Simulation summary

| compound | system | method | remark | energy of the atom in the fourth layer between the dimer rows relative to the ninth layer [eV] | E_seg(9→4), site below a dimer row, negative = favourable [eV] | layer-9-to-layer-6 segregation energy, negative values favour segregation [eV] | ΔE_seg(9→1), site H lost to the gas phase as ½ H2, negative = favourable [eV] |
|---|---|---|---|---|---|---|---|
| H-terminated Si(001)-(2×1) under +1.5% biaxial strain | neutral S atom on Si's site, slab model with a 2.44 nm² lateral cell | RPBE//r²SCAN+rVV10 | r2SCAN+rVV10 missed its lab check; may include the trapping of the dopant's carrier | 0.05 | 0.07 | 0.00 | -1.23 |